Co₃Ni (P4/mmm, no. 123)
functional: vdW-DF-cx
volume: 10.5 Å³ per atom

CsHSeO4 (P21/c)
functional: DFT (PBE)
volume: 19.5 Å³ per atom

ordered In₀.₇₅Ga₀.₂₅P₀.₂₅Sb₀.₇₅ (Amm2, no. 38)
functional: DFT (PBEsol)
volume: 30.7 Å³ per atom

ordered Si₀.₅Ge₀.₂₅Sn₀.₂₅ (Pmm2, no. 25)
functional: PET-OMAD-S (machine-learned potential)
volume: 23.9 Å³ per atom